When PbClBr [P3m1] is calculated with r2SCAN+rVV10, the volume is 33 Å³/atom.